DFT results

DFT-r2SCAN gives cubic TaNbCo6 in Fm-3m, #225 a D_calc of 10.97 g cm⁻³, an energy relative to the most stable decomposition products of 45 meV atom⁻¹, a cohesive energy of 5.38 eV per atom and a Fermi-level density of states of 0.68 per eV per atom.